* monoclinic KIrTeSe in C2/m, no. 12: optB88-vdW (remark: doubtful: it includes the strain energy of another functional's geometry) enthalpy of formation -0.52 eV/atom
* rhombohedral TiV$_2$MoO$_6$ in R3, no. 146, Ta$_\text{Ti}$ defect, substitution level 1/4: N12 (remark: doubtful) calculated E$_{LUMO}$ − E$_{HOMO}$ 0.000 eV